- Ca2Mg4Zn (0001) surface (R-3m, no. 166), 7.4 Å thin film: HSEsol (remark: doubtful) near-Fermi-level density of states (DOS, window half-width ≈ 0.2 eV) 0.453 states/eV per atom
- CuGeSr (P63/mmc, no. 194): PBEsol near-Fermi-level density of states (DOS, window half-width ≈ 0.2 eV) 0.823 states/eV per atom
- AgScZn2 (110) surface (Fm-3m, no. 225), 18.0 Å thin film: OFR2 near-Fermi-level density of states (DOS, window half-width ≈ 0.2 eV) 0.393 states/eV per atom
- Mg2NiSi (11-20) surface (P63/mmc, no. 194), 8.2 Å thin film: LDA near-Fermi-level density of states (DOS, window half-width ≈ 0.2 eV) 0.265 states/eV per atom
- Ta2Ni3Ge (P63/mmc), (10-10) surface, 12.6 Å film: HSE06 near-Fermi-level density of states (DOS, window half-width ≈ 0.2 eV) 0.888 states/eV per atom
- Ti3MoCu2 (P4/mmm): PBEsol near-Fermi-level density of states (DOS, window half-width ≈ 0.2 eV) 1.181 states/eV per atom, arithmetic mean of the Voigt and Reuss shear moduli 46.94 GPa, Hill-averaged Young's modulus 127.7 GPa, elastic stiffness coefficient c11 217.0 GPa, elastic stiffness coefficient c12 134.5 GPa, elastic stiffness coefficient c13 123.6 GPa
- CoSnTi4 (101) surface (P4/mcc, no. 124), 4.0 Å thin film: r2SCAN near-Fermi-level density of states (DOS, window half-width ≈ 0.2 eV) 1.204 states/eV per atom
- IrPdRu (11-20) surface (P3m1, no. 156), 8.1 Å thin film: LDA near-Fermi-level density of states (DOS, window half-width ≈ 0.2 eV) 1.348 states/eV per atom
- AlCoTi (100) surface (Cmcm, no. 63), 7.7 Å thin film: r2SCAN near-Fermi-level density of states (DOS, window half-width ≈ 0.2 eV) 0.479 states/eV per atom
- BaMg3 (P63/mmc), (0001) surface, 5.4 Å film: r2SCAN (remark: doubtful) near-Fermi-level density of states (DOS, window half-width ≈ 0.2 eV) 0.601 states/eV per atom
- Au2GaSn2 (110) surface (Cmc21, no. 36), 8.1 Å thin film: vdW-DF-cx near-Fermi-level density of states (DOS, window half-width ≈ 0.2 eV) 0.402 states/eV per atom
- NiSc3Zn2 (010) surface (Cmmm, no. 65), 13.7 Å thin film: PBEsol (remark: doubtful) near-Fermi-level density of states (DOS, window half-width ≈ 0.2 eV) 0.790 states/eV per atom
- Cu2P, (111) thin film, thickness ≈ 12 Å: r2SCAN near-Fermi-level density of states (DOS, window half-width ≈ 0.2 eV) 0.429 states/eV per atom
- AsCaPt (11-20) surface (P-6m2, no. 187), 8.4 Å thin film: MVS near-Fermi-level density of states (DOS, window half-width ≈ 0.2 eV) 0.633 states/eV per atom
- AgCu5 (010) surface (Amm2, no. 38), 5.3 Å thin film: PBEsol (remark: doubtful) near-Fermi-level density of states (DOS, window half-width ≈ 0.2 eV) 0.408 states/eV per atom
- Ba3Mg2 (101) surface (P4/mmm, no. 123), 12.6 Å thin film: HSE06 near-Fermi-level density of states (DOS, window half-width ≈ 0.2 eV) 0.980 states/eV per atom
- As2HfNi, (100) thin film, film thickness ~10 Å, plane indexed on the ordered lattice, Bi replacing the outermost As atoms: MS-B86bl near-Fermi-level density of states (DOS, window half-width ≈ 0.2 eV) 0.642 states/eV per atom
- InPd (001) surface (P213, no. 198), 10.4 Å thin film: r2SCAN (remark: doubtful) near-Fermi-level density of states (DOS, window half-width ≈ 0.2 eV) 0.323 states/eV per atom
- kotulskite (palladium monotelluride): PBEsol near-Fermi-level density of states (DOS, window half-width ≈ 0.2 eV) 0.474 states/eV per atom, average Fermi velocity 6.016 10⁵ m/s
- AlMg4Pt5 (P4/mmm, no. 123): HSE06 near-Fermi-level density of states (DOS, window half-width ≈ 0.2 eV) 0.211 states/eV per atom
- MoPd2 (0001) surface (R-3m, no. 166), 6.7 Å thin film: BLYP near-Fermi-level density of states (DOS, window half-width ≈ 0.2 eV) 1.072 states/eV per atom
- CuRuZn2 (Fm-3m, no. 225): N12 near-Fermi-level density of states (DOS, window half-width ≈ 0.2 eV) 0.305 states/eV per atom, average Fermi velocity 6.180 10⁵ m/s
- Al3CuPd4 (110) surface (P4/mmm, no. 123), 10.7 Å thin film: HSE06 (remark: doubtful) near-Fermi-level density of states (DOS, window half-width ≈ 0.2 eV) 0.225 states/eV per atom
- Ru5TaTi4 (101) surface (P4/mmm, no. 123), 12.0 Å thin film: GAM (remark: doubtful) near-Fermi-level density of states (DOS, window half-width ≈ 0.2 eV) 0.634 states/eV per atom
- CoInIrSc (F-43m, no. 216): OFR2 near-Fermi-level density of states (DOS, window half-width ≈ 0.2 eV) 0.417 states/eV per atom, average Fermi velocity 2.829 10⁵ m/s
- MgNiSc (Cmcm, no. 63): PBEsol near-Fermi-level density of states (DOS, window half-width ≈ 0.2 eV) 0.675 states/eV per atom, arithmetic mean of the Voigt and Reuss shear moduli 27.61 GPa, Hill-averaged Young's modulus 72.01 GPa, Poisson's ratio (Voigt–Reuss–Hill average) 0.304, vL (polycrystal) 5.027 km/s, polycrystalline transverse sound velocity 2.668 km/s
- ZrFeSb (P63mc), (11-20) surface, 10.8 Å film: LDA near-Fermi-level density of states (DOS, window half-width ≈ 0.2 eV) 1.051 states/eV per atom, spin polarisation of the electronic states near the Fermi level -40.62 %, largest atomic spin magnetic moment 2.233 μB
- BiPt2Sn (11-20) surface (P-6m2, no. 187), 10.6 Å thin film: PBEsol (remark: doubtful) near-Fermi-level density of states (DOS, window half-width ≈ 0.2 eV) 0.452 states/eV per atom
- In2CrTeO8 (Cmmm), (010) surface, 3.4 Å film: PBEsol near-Fermi-level density of states (DOS, window half-width ≈ 0.2 eV) 0.347 states/eV per atom, spin polarisation of the electronic states near the Fermi level 99.14 %, largest atomic spin magnetic moment 1.783 μB
- ZrNiSi2 (Cmcm), (001) surface, 7.6 Å film: PBEsol near-Fermi-level density of states (DOS, window half-width ≈ 0.2 eV) 0.524 states/eV per atom
- IrMnP2Sr (100) surface (I-4m2, no. 119), 5.9 Å thin film: PBEsol near-Fermi-level density of states (DOS, window half-width ≈ 0.2 eV) 0.614 states/eV per atom, spin polarisation of the electronic states near the Fermi level -25.00 %, largest atomic spin magnetic moment 2.273 μB
- Nb3Ti4 (I4/mmm, no. 139): HSE06 near-Fermi-level density of states (DOS, window half-width ≈ 0.2 eV) 1.399 states/eV per atom